Calculated properties

crystal	symmetry	system	functional	result	expt.
Si5C3Ge2	No. 119	under biaxial strain of +1.6% in the (001) plane	HISS	cell volume per atom 14.0 A^3/atom	-
niobium	No. 227	-	PET-OMAD-S (machine-learned potential)	arithmetic mean of the Voigt and Reuss shear moduli 25.10 GPa; E_VRH 71.55 GPa; total energy with respect to the body-centered cubic phase 191.4 meV per atom; ν_H 0.425; polycrystalline longitudinal sound velocity 4.770 km/s; S-wave velocity of the polycrystalline material 1.723 km/s	Nb (Im-3m): Poisson's ratio 0.397 (293 K, isotropic aggregate), longitudinal speed of sound 5.068 km/s (293 K), transverse speed of sound 2.1 km/s (polycrystal, 293 K); Nb (bcc, Im-3m): shear modulus 38 GPa, Young's modulus 105 GPa
BaPbS2	No. 166	-	WC	calculated energy gap 1.76 eV	-
Cd2SnSiP4	I-4	-	PET-OMat-S (machine-learned potential)	cell volume per atom 23.9 A^3/atom	-
antiperovskite Ca3SnO	Pm-3m	+2.25% biaxial strain in the (110) plane, other dimensions held	r²SCAN+D3(BJ)	energy relative to the unstrained structure 10.71 meV per atom; avg. in-plane stress (+ = tension) 3.298 GPa	-
B4NP2Sb	P3m1	-	r2SCAN meta-GGA	mass per unit volume 4.215 g/cm^3; average nearest-neighbour interatomic distance 1.870 angstrom; cell length a 3.214 angstrom; cell length c 10.61 angstrom; average distance from the B site to its first coordination shell 1.953 angstrom	-
K3MgCdBiO6	No. 5	-	r2SCAN meta-GGA	conduction-band effective mass 0.45 m0	-
KNaPb2Br6	R3	-	DFT (PBEsol)	softest optical mode frequency at q = 0 (negative if unstable) 36.70 cm-1; average ε_∞ 4.253; n_∞ (orientational average) 2.062; n_e − n_o 0.016	-